Computed values

## BaMnNiP2 (I-4m2)
vdW-DF2 results
electronic DOS in a window of about ±0.2 eV centered on the Fermi energy: 0.659 states/eV per atom

## Ti8Ru3Ag (P4/mmm)
HSE06 results
electronic DOS in a window of about ±0.4 eV centered on the Fermi energy: 0.594 states/eV per atom
modulus of rigidity (Hill average): 84.89 GPa
modulus of elasticity (Hill average): 215.8 GPa
single-crystal elastic constant C11: 331.0 GPa
single-crystal elastic constant C12: 76.54 GPa
single-crystal elastic constant C13: 101.5 GPa

## ScIn2Al2N5 (R3m), R3m ordered phase, 40% dissimilar pairs
r²SCAN results
atomic volume: 13.3 Å³ per atom

## Zr2B3 (Cmcm), uniaxial strain ε = +1% along [001]
HSE06 results
calculated bandgap energy: 0.00 eV